DFT results

BEEF-vdW run on monoclinic Ta2V4CN2 [C2] finished: density of states within about 0.2 eV of the Fermi energy = 0.473 states/eV per atom
DFT (LDA) run on orthorhombic Hf2AlSi2 [Immm], (010) in-plane biaxial strain of -0.8% finished: density of states within about 0.2 eV of the Fermi energy = 0.401 states/eV per atom
HSE12 run on trigonal CaScCu2Ga2 [P-3m1] finished: density of states within about 0.2 eV of the Fermi energy = 0.323 states/eV per atom, VRH shear modulus G = 45.56 GPa, E_Hill = 111.0 GPa, elastic stiffness constant C11 = 175.2 GPa, elastic stiffness constant C12 = 47.29 GPa, elastic stiffness constant C13 = 18.53 GPa
r2SCAN+SOC run on rhombohedral Ga4BP4Sb [R3m], pressure: 9 GPa finished: density of states within about 0.2 eV of the Fermi energy = 0.107 states/eV per atom
SG4 run on tetragonal Ta4CoSi [I422], uniaxial strain ε = +1.6% along [110] finished: density of states within about 0.2 eV of the Fermi energy = 0.911 states/eV per atom, E_strain = 3.778 meV atom⁻¹, uniaxial stress σ (positive in tension) = 4.790 GPa
LAK run on tetragonal dimanganese phosphide (Mn2P) [P4/nmm], lattice fixed to that of Mn2As finished: density of states within about 0.2 eV of the Fermi energy = 0.629 states/eV per atom, near-E_F spin polarization = -27.05 %, highest spin magnetic moment among all atomic sites = 4.101 Bohr magnetons; vs experimental value: unstrained Mn2P (hexagonal, P-62m): ordered moment = 0.02 μB (for Mn, 4.2 K, Mn I site)
DFT-HSE06 run on orthorhombic La4Cu3Ge [Pmm2], (001) in-plane biaxial strain of +2.4% finished: density of states within about 0.2 eV of the Fermi energy = 0.846 states/eV per atom, E_strain = 4.353 meV atom⁻¹, avg. in-plane stress (+ = tension) = 1.305 GPa
DFT-HSE06 run on orthorhombic TiCuAl [Imma] finished: density of states within about 0.2 eV of the Fermi energy = 0.356 states/eV per atom, near-E_F spin polarization = 12.13 %, highest spin magnetic moment among all atomic sites = 1.200 Bohr magnetons
DFT-PBEsol run on CaAl3Ge [Cm] finished: density of states within about 0.2 eV of the Fermi energy = 0.480 states/eV per atom, directionally averaged bare plasma frequency = 5.142 eV, orientationally averaged ρλ figure of merit = 13.06 10⁻¹⁶ Ω m²
DFT-r2SCAN run on orthorhombic La2MnCoSi6 [Amm2], -2.25% biaxial strain in (001), no Poisson relaxation finished: density of states within about 0.2 eV of the Fermi energy = 0.399 states/eV per atom, E_strain = 15.00 meV atom⁻¹, avg. in-plane stress (+ = tension) = -6.544 GPa
DFT-HSE06 run on RuNiRh [I4mm] finished: density of states within about 0.2 eV of the Fermi energy = 0.758 states/eV per atom, ⟨v_F⟩ = 5.611 10⁵ m/s
OFR2 run on orthorhombic Hf3NbNi2 [Fmm2] finished: density of states within about 0.2 eV of the Fermi energy = 0.919 states/eV per atom
DFT-PBEsol run on rhombohedral AgRhSe2 [R-3m] finished: density of states within about 0.2 eV of the Fermi energy = 0.384 states/eV per atom, ⟨v_F⟩ = 3.032 10⁵ m/s
HSE12s run on LaY2Cu [P4mm] finished: density of states within about 0.2 eV of the Fermi energy = 1.258 states/eV per atom
MS2 run on trigonal LaYGa2Si2 [P-3m1], lattice fixed to that of LaYGa2Al2 finished: density of states within about 0.2 eV of the Fermi energy = 0.304 states/eV per atom
DFT-PBEsol run on La2LiZnSi2 [P-6m2], on the lattice of La2CuZnSi2 finished: density of states within about 0.2 eV of the Fermi energy = 0.750 states/eV per atom, directionally averaged bare plasma frequency = 2.675 eV, intraband plasma frequency ω_p (E ∥ ab) = 2.830 eV, ω_p ∥ c = 2.333 eV, orientationally averaged ρλ figure of merit = 21.62 10⁻¹⁶ Ω m², in-plane ρλ product = 19.59 10⁻¹⁶ Ω m²
DFT-r2SCAN run on tetragonal HfCu6Ga [P4/mmm] finished: density of states within about 0.2 eV of the Fermi energy = 0.477 states/eV per atom
DFT (LDA) run on trigonal ScNi2P2 [P-3m1] (remark: doubtful: the average over energy may be far from the value at the Fermi level itself, and can even change the other way) finished: density of states within about 0.2 eV of the Fermi energy = 0.732 states/eV per atom
DFT-HSE06 run on SrAgZnGa2 [I-4m2] finished: density of states within about 0.2 eV of the Fermi energy = 0.408 states/eV per atom
DFT-PBEsol run on MoIr5Al4 [P4/mmm] finished: density of states within about 0.2 eV of the Fermi energy = 0.316 states/eV per atom, VRH shear modulus G = 135.0 GPa, E_Hill = 345.8 GPa, elastic stiffness constant C11 = 474.5 GPa, elastic stiffness constant C12 = 131.1 GPa, elastic stiffness constant C13 = 211.2 GPa
WC run on LaBiCu2O2Te2 [P4mm] finished: density of states within about 0.2 eV of the Fermi energy = 0.096 states/eV per atom
SOGGA11 run on Fe2Pd3Ni [C2/m] finished: density of states within about 0.2 eV of the Fermi energy = 1.045 states/eV per atom, near-E_F spin polarization = -70.02 %, highest spin magnetic moment among all atomic sites = 3.061 Bohr magnetons
DFT-HSE06 run on monoclinic ZrWTi2Si4 [Pm] finished: density of states within about 0.2 eV of the Fermi energy = 0.385 states/eV per atom
HSE06+D3(BJ) run on Ti3S3Se2Te [P3m1], on the lattice of Mo3S3Se2Te finished: density of states within about 0.2 eV of the Fermi energy = 0.355 states/eV per atom